Calculated properties

Formula, Space group, Case, Functional, Energy relative to the unstrained cell [meV/atom], Shear stress [GPa]
Zr2GaSb3, No. 115, shear strain of +3.6% between the [100] and [001] directions, SevenNet-0 (machine-learned potential), 1.097, 0.473